First-principles data

| crystal | functional | d(Cl_ads–Rh_surf), shortest [angstrom] | d(B_ads–Rh_surf), shortest [angstrom] | intra-adsorbate Cl–B bond length [angstrom] |
|---|---|---|---|---|
| BCl₂/Rh(111) adsorption system | rev-vdW-DF2 | 2.59 | 2.08 | 1.85 |